DFT results

Crystal, System, Method, Remark, Result
dissociation of adsorbed Ru(CH2CHCHCH2)(CO)3 into adsorbed Ru(CH2CHCHCH)(CO)3 and H on H-precovered Ru(0001) (10.1 H atoms per nm²), A = 1.59 nm², r2SCAN+rVV10//rev-vdW-DF2, the same calculation in rev-vdW-DF2 missed its lab check on clean surfaces' barriers; the search may have missed a lower arrangement of the layer, "transition-state energy referenced to the vapour-phase reactant -3.42 eV; coverage-induced shift of the transition-state energy from its clean-surface value, both relative to the gas phase 1.16 eV"
CH3CH2OH* → CH2CH2OH* + H* step on the (111) facet of Ir precovered with 1.9 hfac per nm², "1.61 nm² cell, hfac: hexafluoroacetylacetonate", RPBE//rev-vdW-DF2, any barrier to entering the layer is left out, transition-state energy referenced to the vapour-phase reactant 1.30 eV
surface reaction HCOOH_ads → HCO_ads + OH_ads on Mo(321) with a Cl precoverage of 7.2 × 10¹⁴ atoms/cm², A = 1.11 nm², rev-vdW-DF2, this method missed its lab check on clean surfaces' barriers; any barrier to entering the layer is left out, transition-state energy referenced to the vapour-phase reactant -0.61 eV
surface reaction HCHO* → CH2* + O* over Rh(111) in the presence of 1.9 adsorbed acac groups per nm², "1.57 nm² cell, acac: acetylacetonate", rev-vdW-DF2, this method missed its lab check on clean surfaces' barriers; any barrier to entering the layer is left out, transition-state energy referenced to the vapour-phase reactant -0.01 eV